Calculated properties

BaMoO2S (P4/mmm), on the lattice of SrMoO2S | PBEsol | density of states within about 0.2 eV of the Fermi level 0.478 states/eV per atom